Calculated properties

Within r2SCAN, Ag3O6SbZn2(11-20) in R-3c, rhombohedral is found to have an IP of 5.7 eV.
The (010) surface of fergusonite YNbO4 in C2/c was studied in r2SCAN, where its IP equals 7.8 eV.
The (011) surface of BaZn2O3 in Immm was studied in r2SCAN, where its IP equals 3.3 eV.
The (010) surface of SiSe in Cmc21 was studied in r²SCAN+rVV10, where its IP equals 5.0 eV.
Within r²SCAN+rVV10, Br2HNd(0001) in P63/mmc, hexagonal (remark: 4f levels left out) is found to have an IP of 7.2 eV.
The (100) surface of K2SbAs in P21/c was studied in r²SCAN+rVV10, where its IP equals 2.6 eV.
The (010) surface of AgCdAlTe3 in Cm was studied in r2SCAN, where its IP equals 5.4 eV.
Within r²SCAN+D4, terbium monobromide(0001) in R-3m, rhombohedral (remark: 4f levels left out) is found to have an IP of 4.7 eV.